Calculated properties

When the (001) surface of V10Mo [C2/m] (11.2 Å film) is calculated with r2SCAN+SOC (remark: doubtful: it includes the strain energy of another functional's geometry), the surface energy is 3.09 J/m2.